RbK2OF [P2_1/m] was studied in r2SCAN, where its E(VB) − E(VB−1) equals 0.01 eV.
BaYAlSe4 [P2_1/m] was studied in r²SCAN+rVV10, where its E(VB) − E(VB−1) equals 0.31 eV.
Within r²SCAN+rVV10, C7H4AsF7N4S3 [P-1] is found to have an E(VB) − E(VB−1) of 0.10 eV.
Within r2SCAN, SrGaTaO5 [C2/c] is found to have an E(VB) − E(VB−1) of 0.08 eV.